DFT-LDA predicts that MAB phase Mo2AlB2 [Cmmm] has a density of 7.44 g/cm^3, a formation energy with respect to competing phases of 20 meV atom⁻¹ and a density of states at the Fermi level of 0.38 per eV per atom.